Crystal	Space group	System	Functional	Result
WGeSiO6	#3	at 3 GPa	rev-vdW-DF2	volume per atom 15.2 Å3/atom
Zn2CdSTe2	#8	-	HSE06 hybrid DFT	calculated bandgap 1.63 eV
Ga3In3NSb5	#8	-	DFT (PBE)	volume per atom 29.1 Å3/atom
SnZnO2	#99	at 4 GPa	DFT-LDA	average electron effective mass 0.39 m₀